Simulation summary

| compound | symmetry | system | functional | remark | result | lab value |
|---|---|---|---|---|---|---|
| F8 Pd1 Sn1 | P-1 | - | r²SCAN+rVV10 | - | formation energy -2.00 eV atom⁻¹ | - |
| Cd3 Cl2 S2 | I213 | - | r²SCAN+rVV10 | - | hydrogenic donor ionization energy ED 29.3 meV; effective Bohr radius of a hydrogenic donor 19.7 Å; effective static dielectric constant seen by a point charge 12.8 | - |
| B2 Cu2 Ir1 Rh1 | Cc | slab: large | DFT (r2SCAN) | +0.72 eV and +0.36 eV on other faces | ΔEad(H2O) − ΔEad(NH3) from DFT with r²SCAN 0.44 eV | - |
| MgNiSiO4 olivine | - | - | r²SCAN+U | - | atomic volume 10.3 Å³/atom | - |
| B2S3 | P-6c2 | - | vdW-DF3-opt2 | - | formation energy -0.34 eV atom⁻¹ | B2S3 (phase not stated): formation enthalpy -57 kcal/mol (298 K) |
| Os2 Sn1 Ti1 | Fm-3m | (311) surface | r²SCAN+rVV10 | - | surface energy per unit area 2.93 J/m^2 | - |
| O7 P1 Sn1 V1 | P-1 | - | r²SCAN+rVV10 | - | formation energy -2.31 eV atom⁻¹ | - |
| Zr3GaN | Cmcm | (011) surface | DFT (r2SCAN) | - | surface energy per unit area 1.93 J/m^2 | - |
| Nd3Au3Sb4 | I-43d | - | DFT (r2SCAN) | - | atomic volume 25.6 Å³/atom | - |
| Ba3ScSb3 | Cmce | - | hybrid DFT (HSE06) | - | calculated VBM–CBM gap 1.34 eV | - |
| Be3 Se4 Zn1 | Pmn21 | - | DFT (r2SCAN) | - | formation energy -0.90 eV atom⁻¹ | - |
| calcium ferrite-type CaAl2O4 | - | (101) surface | DFT (r2SCAN) | - | surface energy per unit area 1.71 J/m^2 | - |
| Cl1 Mg1 Sb1 Sr1 | R-3m | face: (1 1 0) | a search for surface states (r²SCAN+rVV10) | - | calculated total extent of surface states into the band gap 0.00 eV; calculated intrusion of filled surface bands into the bulk gap 0.00 eV; calculated band gap narrowing due to unoccupied surface states 0.00 eV | - |
| CdZrSn5O13 | C2/m | (10-1) surface | DFT (r2SCAN) | - | surface energy per unit area 1.26 J/m^2 | - |
| Al1 Ru2 Ti1 | P4/mmm | - | DFT (r2SCAN) | - | formation energy -0.83 eV atom⁻¹ | - |
| Al2 Bi8 Cr1 O36 Si9 | Pm | - | DFT (r2SCAN) | - | formation energy -2.34 eV atom⁻¹ | - |
| Cr2VBO6 | Pnma | - | DFT (r2SCAN) | - | bulk modulus K 215 GPa | - |
| Al4 Ba1 Si2 Zn1 | P4/mmm | (001) surface | DFT (r2SCAN) | - | surface energy per unit area 0.54 J/m^2 | - |
| Ag4 Al7 Ga1 Na4 O16 | P3m1 | - | hybrid DFT (HSE06) | - | calculated band gap with SOC 3.54 eV; crystal density 5.22 g cm⁻³; energy above the convex hull of competing phases 28 meV per atom | - |
| Zr2O3S | P21 | - | DFT (r2SCAN) | - | atomic volume 14.4 Å³/atom | - |
| As5 Ge2 Tc5 | P-4n2 | - | r²SCAN+rVV10 | - | crystal density 8.72 g cm⁻³; energy above the convex hull of competing phases 46 meV per atom; atomisation energy per atom 4.99 eV atom⁻¹; electronic DOS g(EF) 0.37 per eV per atom | - |
| Mo3 Sc1 | P3m1 | (10-13) surface | DFT (r2SCAN) | - | surface energy per unit area 2.41 J/m^2 | - |
| w-BN | - | - | r²SCAN+rVV10, without spin-orbit coupling, over all directions | - | electron effective mass 0.41 m_0 | - |
| CdHfTa2O8 | C2/c | - | hybrid DFT (HSE06) | - | formation energy -2.85 eV atom⁻¹ | - |
| Mo1 Sc1 W2 | F-43m | (311) surface | DFT (r2SCAN) | - | surface energy per unit area 2.39 J/m^2 | - |
| PbLa2S4 | I-42d | - | DFT (r2SCAN) | - | calculated VBM–CBM gap 2.44 eV | - |
| O19 Sr4 Ta6 | I23 | - | r²SCAN+rVV10 | - | atomic volume 14.3 Å³/atom | - |
| Cu3 Te4 V1 | P-42m | (001) surface | r²SCAN+rVV10 | - | work function Φ 4.45 eV | - |
| Al3 As3 Be2 Te2 | Imm2 | - | DFT (r2SCAN) | - | total magnetic moment per atom 0.00 μ_B/atom | - |
| Ge1 Ir1 Ti1 | Pnma | (101) surface | DFT (r2SCAN) | - | surface energy per unit area 1.85 J/m^2 | - |
| Y11W12SbO48 | Cm | - | r²SCAN+U | - | atomic volume 13.0 Å³/atom | - |
| Na2 Te1 | P63/mmc | (11-22) surface | r²SCAN+rVV10 | - | ionization energy (IE) calculated with a semilocal XC functional 4.90 eV; electron affinity (semilocal DFT) 2.63 eV | - |